First-principles data

formula & symmetry & case & functional & remark & result \\
\hline
tetragonal MgLa$_9$Sn$_2$ & No. 123 & neutral antisite magnesium on the lanthanum sublattice (Mg$_\text{La}$) (site 2 of 4), supercell size: 24 atoms & EV93 & - & density of states N(E) averaged over approximately E$_F$ ± 0.4 eV 1.306 states/eV per atom \\
monoclinic AuO & No. 15 & (001) surface plane, 7.7 Å thick layer & DFT (LDA) & - & workfunction 6.2 eV \\
monoclinic Ca$_2$Cu$_3$Ga$_2$ & No. 12 & substitutional lithium impurity at the gallium site (Li$_\text{Ga}$), sublattice concentration 1/8 & r2SCAN+SOC & doubtful: it includes the strain energy of another functional's geometry & substitution energy 1.1 eV \\
orthorhombic ZrNbSi & No. 62 & (010) surface plane, 5.4 Å thick layer & DFT-r2SCAN & - & E$_{surf}$ 2.5 J/m² \\
Ca2Rh2Sb & C2/c & - & DFT-r2SCAN & - & heat of formation -0.8 eV atom⁻¹ \\
tetragonal MoWFe$_4$Pt$_6$ & No. 139 & - & PET-OMat-S (machine-learned potential) & - & heat of formation -0.2 eV atom⁻¹ \\
Ca5Sc3 & Cmmm & - & DFT-PBEsol & - & a 8.319 Å; b 11.16 Å; c-axis lattice parameter 5.550 Å; density 2.160 g cm⁻³; mean nearest-neighbour distance 3.420 Å; Ca–neighbour distance averaged over the 8 closest atoms 3.479 Å \\
rhombohedral Sc$_2$GeS & No. 166 & (10-10) surface plane, 6.4 Å thick layer & DFT-PBEsol & - & calculated band gap E$_g$ 0.0 eV \\
orthorhombic RbAuCdS$_2$ & No. 54 & (001) surface plane, 3.5 Å thick layer & DFT-r2SCAN & - & ionization potential (IP) 5.1 eV \\
cubic Ti$_2$Co & No. 227 & substitutional tungsten impurity at the titanium site (W$_\text{Ti}$) (6-fold site), sublattice concentration 1/16 & DFT-r2SCAN & - & a 11.17 Å; mean dopant-site bond length (CN = 6) 2.460 Å; volumetric strain based on volume per atom 0.155 % \\
BaZrP2 & C2/m & - & DFT-r2SCAN & - & elastic Debye temperature θ$_D$ 352.6 K \\
IrRh$_2$In$_4$ & - & (10-11) slab, ~8 Å thick, indexed on the ordered crystal's axes, outermost In replaced by Al & DFT-HSE06 & - & calculated band gap E$_g$ 0.0 eV \\